Calculated properties

According to HSE06, a zirconium dopant on a hafnium site (3-fold site) in Hf4Bi2SbP (P-3m1) (25% Zr doping) has a density of states within about 0.4 eV of the Fermi level of 0.245 states/eV per atom.
At the PBEsol level, Sn4GeSi3 (R3m) shows a density of states within about 0.4 eV of the Fermi level of 0.224 states/eV per atom.
At the r2SCAN+rVV10 level, Ga substituting for Ti in TiCr2 (Fd-3m) (1 in 8) shows a density of states within about 0.4 eV of the Fermi level of 0.694 states/eV per atom.
At the r2SCAN+rVV10 level, a neutral gallium vacancy defect (site 3 of 3) in Sr2Zn3Ga4Si (P-4m2) (cell size N_atoms = 30) shows a density of states within about 0.4 eV of the Fermi level of 0.295 states/eV per atom.
At the r2SCAN+rVV10 level, TaMnNiRh5 (Pmmm) shows a density of states within about 0.4 eV of the Fermi level of 0.879 states/eV per atom, a spin polarisation near the Fermi level of 14.51 % and a largest spin moment on one atom of 3.865 μB.
At the HSE06 level, a germanium dopant on a carbon site (next to 2 Hf, 1 Mo and 3 Zr) in HfZr2MoC4 (P-1) (1/16 substitution) shows a density of states within about 0.4 eV of the Fermi level of 0.266 states/eV per atom.
At the TASK level, Te substituting for Cu (site 1 of 2) in Cu3AsS4 (I-42m) (1 in 12) shows a density of states within about 0.4 eV of the Fermi level of 0.341 states/eV per atom.
At the PBEsol level, Ta2RuCo2Ni3 (Amm2) shows a density of states within about 0.4 eV of the Fermi level of 0.795 states/eV per atom, a spin polarisation near the Fermi level of -17.28 %, a shear modulus (Hill average) of 124.8 GPa, a Young's modulus (Hill average) of 322.2 GPa, a highest zone-centre vibration of the computed cell of 278.1 cm⁻¹ and a largest spin moment on one atom of 0.426 μB.
According to HSE06, a cobalt dopant on a copper site (next to 6 Al and 6 Cu) in Ag2Cu2Al3 (R3m) (1/8 substitution) has a density of states within about 0.4 eV of the Fermi level of 0.268 states/eV per atom.
At the TM level, Cd substituting for Bi in Pd3Bi2MnO8 (P-1) (1 in 4) shows a density of states within about 0.4 eV of the Fermi level of 0.095 states/eV per atom, a spin polarisation near the Fermi level of -7.72 %, a net spin moment of the cell of 5.829 μB and a largest spin moment on one atom of 2.707 μB.
According to BEEF-vdW, Y5C (R-3m) has a density of states within about 0.4 eV of the Fermi level of 1.251 states/eV per atom.
At the HSE06 level, BaBiSb (C2/c) shows a density of states within about 0.4 eV of the Fermi level of 0.437 states/eV per atom.
According to PBEsol, a neutral magnesium antisite on the calcium site (site 1 of 2) in Ca3MgIn12 (P4/mmm) (cell size N_atoms = 32) has a density of states within about 0.4 eV of the Fermi level of 0.473 states/eV per atom.
According to MS-PBEl, Y2PTe (Cmcm) has a density of states within about 0.4 eV of the Fermi level of 0.380 states/eV per atom.
At the r2SCAN level, SiGeBi6O14 (C2) shows a density of states within about 0.4 eV of the Fermi level of 0.270 states/eV per atom.
At the HISS level, a sulfur dopant on a carbon site (site 5 of 8) in TaNbC2 (R3m) (12.5% S doping) shows a density of states within about 0.4 eV of the Fermi level of 0.260 states/eV per atom.
At the r2SCAN+SOC level, Sr2LaRh (Cm) shows a density of states within about 0.4 eV of the Fermi level of 0.780 states/eV per atom.
According to BEEF-vdW, a potassium dopant on a lanthanum site (15-fold site) in La3Cu (Pnma) (1/24 substitution) has a density of states within about 0.4 eV of the Fermi level of 1.413 states/eV per atom.
At the r2SCAN level, a neutral calcium antisite on the indium site in CaCu4In (F-43m) (cell size N_atoms = 24) shows a density of states within about 0.4 eV of the Fermi level of 0.358 states/eV per atom.
At the optB88-vdW level, an aluminum dopant on a germanium site (site 3 of 3) in Ca2TaPt3Ge4 (C222) (1/12 substitution) shows a density of states within about 0.4 eV of the Fermi level of 0.458 states/eV per atom.
According to rVV10, HfNbSeTe3 (Pm) has a density of states within about 0.4 eV of the Fermi level of 0.540 states/eV per atom.
At the LDA level, Mg2Y3In (P-3m1) shows a density of states within about 0.4 eV of the Fermi level of 0.874 states/eV per atom.
According to r2SCAN, a neutral lanthanum vacancy defect (15-fold site) in La3Cu3Al (P21/m) (cell size N_atoms = 28) has a density of states within about 0.4 eV of the Fermi level of 0.842 states/eV per atom.
At the r2SCAN level, an yttrium dopant on a strontium site in SrPdAg4 (F-43m) (1/4 substitution) (remark: doubtful: the average over energy may be far from the value at the Fermi level itself, and can even change the other way) shows a density of states within about 0.4 eV of the Fermi level of 0.318 states/eV per atom.
According to HSE06, a neutral hafnium antisite on the rhodium site in Ti2Ni-type Hf2Rh (cell size N_atoms = 24) has a density of states within about 0.4 eV of the Fermi level of 0.614 states/eV per atom.
According to LDA, Y4SbBi3 (P2/c) (remark: doubtful) has a density of states within about 0.4 eV of the Fermi level of 0.160 states/eV per atom.
At the TASK level, NbAu2 (P6/mmm) shows a density of states within about 0.4 eV of the Fermi level of 0.315 states/eV per atom.
According to SG4, a neutral nitrogen vacancy defect (site 3 of 3) in In4N3P (P3m1) (cell size N_atoms = 32) has a density of states within about 0.4 eV of the Fermi level of 0.150 states/eV per atom.
According to HSE06, Zr2CoGe (Pmc21) has a density of states within about 0.4 eV of the Fermi level of 0.534 states/eV per atom.
According to HSE06, a neutral V-on-Cr antisite in TiV2Cr (P4/mmm) (32-atom cell) has a density of states within about 0.4 eV of the Fermi level of 1.010 states/eV per atom.
According to vdW-DF3-opt1, a neutral hafnium antisite on the niobium site in Hf4NbN4 (I4/m) (cell size N_atoms = 36) has a density of states within about 0.4 eV of the Fermi level of 0.348 states/eV per atom.
At the r2SCAN+rVV10 level, a neutral titanium vacancy defect in TiMnGaC (P-6m2) (cell size N_atoms = 32) shows a density of states within about 0.4 eV of the Fermi level of 0.492 states/eV per atom, a spin polarisation near the Fermi level of 9.27 %, a net spin moment of the cell of 16.86 μB and a largest spin moment on one atom of 2.529 μB.